Ni-Pd-Au compound Ni$_{7}$Pd$_{3}$Au$_{2}$ (P$\bar{1}$, No. 2) by r²SCAN => density ρ 11.92 g/cc, decomposition energy (negative if stable) 97 meV per atom, E$_{coh}$ 4.25 eV/atom, density of states at the Fermi energy 0.76 per eV per atom
Sr$_{6}$HfO$_{8}$ (strontium hafnium oxide) (Fm$\bar{3}$m, No. 225) by SCAN => density ρ 5.37 g/cc
Cd$_{26}$NaSe$_{26}$At (F$\bar{4}$3m, No. 216) by HSE06 => volume per atom 30 Å3/atom
Y$_{10}$Ge$_{5}$Sb (Amm2, No. 38) by r²SCAN => formation energy from the elements -1.0 eV/atom